When FrAgF5 [C2/m] is calculated with PET-MAD-S 1.6 (machine-learned potential), the energy of formation is -1.75 eV/atom.